Compound  Functional  Remark  Result
Im-3 IrAs3(110) on I-42m Cu2CdGeTe4(110), fit 2  r2SCAN+rVV10 with HSE06 band edges  -  Ev(IrAs3) - Ev(Cu2CdGeTe4) 0.553 eV; Ec(IrAs3) - Ec(Cu2CdGeTe4) 0.757 eV
P-6m2 InSe(0001) on R-3m Ba3Nb2O8(0001)  r2SCAN+rVV10 with HSE06 band edges  -  Ev(InSe) - Ev(Ba3Nb2O8) 0.282 eV; Ec(InSe) - Ec(Ba3Nb2O8) -4.81 eV
Ibam Ba2ZnSb2(011) on R3m InSe(0001), fit 2  r2SCAN+rVV10 with HSE06 band edges  -  Ev(Ba2ZnSb2) - Ev(InSe) 1.31 eV; Ec(Ba2ZnSb2) - Ec(InSe) 0.797 eV
Fd-3m Si(100) on P-62m SrP(10-10)  r2SCAN+rVV10 with HSE06 band edges  -  Ev(Si) - Ev(SrP) -0.217 eV; Ec(Si) - Ec(SrP) -0.237 eV
sodium chloride (100) [Fm-3m]/RbHoS2 (10-11) [R-3m] interface  r2SCAN+rVV10 with HSE06 band edges  4f levels left out  Ev(NaCl) - Ev(RbHoS2) -2.29 eV; Ec(NaCl) - Ec(RbHoS2) 1.24 eV
BaSiN2 (010) [Cmce]/boron phosphide (110) [F-43m] interface  r2SCAN+rVV10 with HSE06 band edges  -  Ev(BaSiN2) - Ev(BP) 0.568 eV; Ec(BaSiN2) - Ec(BP) 2.76 eV
Pnnm InS(010) on F-43m AlAs(110)  r2SCAN+rVV10 with HSE06 band edges  -  Ev(InS) - Ev(AlAs) -0.0923 eV; Ec(InS) - Ec(AlAs) -0.184 eV
barium sulfide (100) [Fm-3m]/NaRhO2 (10-14) [R-3m] interface  r2SCAN+rVV10 with HSE06 band edges  -  Ev(BaS) - Ev(NaRhO2) -0.529 eV; Ec(BaS) - Ec(NaRhO2) -0.711 eV